DFT results

glassy Zr₀.₆₉Si₀.₂₅Hf₀.₀₆O₂ by r2SCAN+rVV10 (remark: a learned potential made the glass) -> harmonic heat capacity (500 K) 0.575 J/(g K), harmonic heat capacity (600 K) 0.599 J/(g K)
melt-quenched amorphous B₂₆Fe₆₉Ta₅ by r²SCAN (remark: a learned potential made the glass) -> harmonic heat capacity (100 K) 0.203 J/(g K), harmonic heat capacity (150 K) 0.294 J/(g K), harmonic heat capacity (200 K) 0.352 J/(g K), harmonic heat capacity (250 K) 0.390 J/(g K), harmonic heat capacity (300 K) 0.415 J/(g K), harmonic heat capacity (400 K) 0.444 J/(g K)
glassy Hf₀.₆₁La₀.₃₉OxNy (N/(N+O) = 0.39) by r2SCAN+rVV10 (remark: a learned potential made the glass) -> harmonic heat capacity (500 K) 0.307 J/(g K), harmonic heat capacity (600 K) 0.315 J/(g K)
glassy Ba₀.₃₉Al₀.₃₃Si₀.₁₈B₀.₁OxNy (N/(N+O) = 0.34) by r2SCAN+rVV10 (remark: a learned potential made the glass) -> harmonic heat capacity (500 K) 0.533 J/(g K), harmonic heat capacity (600 K) 0.557 J/(g K)
glassy S₇₈Sb₂₂ by r2SCAN+rVV10 (remark: a learned potential made the glass) -> harmonic heat capacity (500 K) 0.463 J/(g K), harmonic heat capacity (600 K) 0.468 J/(g K)
glassy Ga₂O₃-GeO₂-WO₃-In₂O₃ (28 mol% Ga₂O₃, 26.7 mol% WO₃ and 5.3 mol% In₂O₃, balance GeO₂) by r2SCAN+rVV10 (remark: a learned potential made the glass) -> harmonic heat capacity (100 K) 0.187 J/(g K), harmonic heat capacity (150 K) 0.268 J/(g K), harmonic heat capacity (200 K) 0.330 J/(g K), harmonic heat capacity (250 K) 0.379 J/(g K), harmonic heat capacity (300 K) 0.416 J/(g K), harmonic heat capacity (400 K) 0.467 J/(g K)
glassy Hf₀.₅₁Ti₀.₃₅Zr₀.₁₄O₂ by r2SCAN+rVV10 (remark: a learned potential made the glass) -> harmonic heat capacity (100 K) 0.143 J/(g K), harmonic heat capacity (150 K) 0.221 J/(g K), harmonic heat capacity (200 K) 0.284 J/(g K), harmonic heat capacity (250 K) 0.331 J/(g K), harmonic heat capacity (300 K) 0.365 J/(g K), harmonic heat capacity (400 K) 0.410 J/(g K)
glassy Si₀.₉Ba₀.₁OxNy (N/(N+O) = 0.55) by r2SCAN+rVV10 (remark: a learned potential made the glass) -> harmonic heat capacity (500 K) 0.799 J/(g K), harmonic heat capacity (600 K) 0.853 J/(g K)
glassy SiO₂-Al₂O₃ (29.9 mol% Al₂O₃, balance SiO₂) by r2SCAN+rVV10 (remark: a learned potential made the glass) -> harmonic heat capacity (500 K) 0.990 J/(g K), harmonic heat capacity (600 K) 1.05 J/(g K)
glassy C₀.₉₅H₀.₀₅ (mass density 2.440 g cm⁻³) by r2SCAN+rVV10 (remark: a learned potential made the glass) -> harmonic heat capacity (500 K) 1.29 J/(g K), harmonic heat capacity (600 K) 1.47 J/(g K)
glassy ZrO₂-HfO₂-Al₂O₃ (29.8 mol% HfO₂ and 10.5 mol% Al₂O₃, balance ZrO₂) by r2SCAN+rVV10 (remark: a learned potential made the glass) -> harmonic heat capacity (100 K) 0.152 J/(g K), harmonic heat capacity (150 K) 0.240 J/(g K), harmonic heat capacity (200 K) 0.310 J/(g K), harmonic heat capacity (250 K) 0.363 J/(g K), harmonic heat capacity (300 K) 0.402 J/(g K), harmonic heat capacity (400 K) 0.452 J/(g K)
melt-quenched amorphous B₁₆Co₂₄Fe₅₅Ta₅ by r²SCAN (remark: a learned potential made the glass) -> harmonic heat capacity (100 K) 0.210 J/(g K), harmonic heat capacity (150 K) 0.293 J/(g K), harmonic heat capacity (200 K) 0.341 J/(g K), harmonic heat capacity (250 K) 0.371 J/(g K), harmonic heat capacity (300 K) 0.390 J/(g K), harmonic heat capacity (400 K) 0.412 J/(g K)
amorphous Sn43In33Ga24 oxide by r2SCAN+rVV10 (remark: a learned potential made the glass) -> harmonic heat capacity (100 K) 0.165 J/(g K), harmonic heat capacity (150 K) 0.245 J/(g K), harmonic heat capacity (200 K) 0.307 J/(g K), harmonic heat capacity (250 K) 0.354 J/(g K), harmonic heat capacity (300 K) 0.388 J/(g K), harmonic heat capacity (400 K) 0.431 J/(g K)
amorphous Si86Zn14 oxide by r2SCAN+rVV10 (remark: a learned potential made the glass) -> harmonic heat capacity (500 K) 0.894 J/(g K), harmonic heat capacity (600 K) 0.951 J/(g K)
melt-quenched amorphous B₁₇Fe₆₈Ti₁₅ by r²SCAN (remark: a learned potential made the glass) -> harmonic heat capacity (100 K) 0.242 J/(g K), harmonic heat capacity (150 K) 0.343 J/(g K), harmonic heat capacity (200 K) 0.401 J/(g K), harmonic heat capacity (250 K) 0.437 J/(g K), harmonic heat capacity (300 K) 0.460 J/(g K), harmonic heat capacity (400 K) 0.487 J/(g K)
glassy Mo₁₅N₂₃Ni₆₂ by r²SCAN (remark: a learned potential made the glass) -> harmonic heat capacity (100 K) 0.216 J/(g K), harmonic heat capacity (150 K) 0.293 J/(g K), harmonic heat capacity (200 K) 0.341 J/(g K), harmonic heat capacity (250 K) 0.373 J/(g K), harmonic heat capacity (300 K) 0.394 J/(g K), harmonic heat capacity (400 K) 0.420 J/(g K)
glassy Ge₄₅Se₁₆Te₃₉ by r2SCAN+rVV10 (remark: a learned potential made the glass) -> harmonic heat capacity (500 K) 0.259 J/(g K), harmonic heat capacity (600 K) 0.260 J/(g K)
glassy Si₀.₈₁Zr₀.₁B₀.₀₉OxNy (N/(N+O) = 0.16) by r2SCAN+rVV10 (remark: a learned potential made the glass) -> harmonic heat capacity (500 K) 0.896 J/(g K), harmonic heat capacity (600 K) 0.956 J/(g K)
glassy HfO₂-ZrO₂-Al₂O₃-Nb₂O₅ (30.5 mol% ZrO₂, 7.3 mol% Al₂O₃ and 5.6 mol% Nb₂O₅, balance HfO₂) by r2SCAN+rVV10 (remark: a learned potential made the glass) -> harmonic heat capacity (500 K) 0.415 J/(g K), harmonic heat capacity (600 K) 0.430 J/(g K)
amorphous Zn65Ga20Ge15 oxide by r2SCAN+rVV10 (remark: a learned potential made the glass) -> harmonic heat capacity (500 K) 0.577 J/(g K), harmonic heat capacity (600 K) 0.595 J/(g K)
amorphous Hf54La24Al11Ti11 oxide by r2SCAN+rVV10 (remark: a learned potential made the glass) -> harmonic heat capacity (100 K) 0.139 J/(g K), harmonic heat capacity (150 K) 0.205 J/(g K), harmonic heat capacity (200 K) 0.256 J/(g K), harmonic heat capacity (250 K) 0.294 J/(g K), harmonic heat capacity (300 K) 0.322 J/(g K), harmonic heat capacity (400 K) 0.357 J/(g K)
glassy Al₂O₃-MgO (45 mol% MgO, balance Al₂O₃) by r2SCAN+rVV10 (remark: a learned potential made the glass) -> harmonic heat capacity (500 K) 1.03 J/(g K), harmonic heat capacity (600 K) 1.09 J/(g K)
amorphous Al78Hf12Sr10 oxide by r2SCAN+rVV10 (remark: a learned potential made the glass) -> harmonic heat capacity (500 K) 0.702 J/(g K), harmonic heat capacity (600 K) 0.736 J/(g K)
glassy Si–N–H (30 at.% Si, 20 at.% N and 50 at.% H, mass density 1.970 g cm⁻³) by r2SCAN+rVV10 (remark: a learned potential made the glass) -> harmonic heat capacity (100 K) 0.295 J/(g K), harmonic heat capacity (150 K) 0.472 J/(g K), harmonic heat capacity (200 K) 0.642 J/(g K), harmonic heat capacity (250 K) 0.805 J/(g K), harmonic heat capacity (300 K) 0.953 J/(g K), harmonic heat capacity (400 K) 1.19 J/(g K)